DFT results

| compound | symmetry | system | method | ¹¹⁵In nuclear quadrupole coupling constant [MHz] | quadrupole asymmetry parameter | Voronoi spin population of the atom [electrons] | local s-channel spin population (PAW-sphere projection) [electrons] | integrated p spin density inside the atomic PAW sphere [electrons] | atomic d spin population ρd (PAW sphere) [electrons] |
|---|---|---|---|---|---|---|---|---|---|
| bixbyite In2O3 | Ia-3 | Mg on In's site next to Zr on In's site, charge +1, spin 1/2, on the In site with 6 O at a mean 2.18 Å and the In site with 6 O at a mean 2.19 Å, about C1 symmetry, nucleus: In with 6 O at 2.12 to 2.29 Å, 2.29 Å from the atom with the most spin | HSE06 | 185 | 0.52 | -0.005 | -0.002 | -0.004 | -0.001 |